formula; case; functional; remark; ionisation energy change ΔIE from the bare film (bulk band-edge reference, two-face average) [eV]
free-standing (101) slab of polar orthorhombic (Pca21) HfO2 with 8 cation layers; polar axis c, with 5 H2O taken up on each face per 36 Å² cell; one-shot HSE06 on r²SCAN+rVV10 orbitals and geometries; "not checked against measurements; the bare film is only metastable; some molecules are loosely bound and turn easily; sensitive to the arrangement of H"; -0.26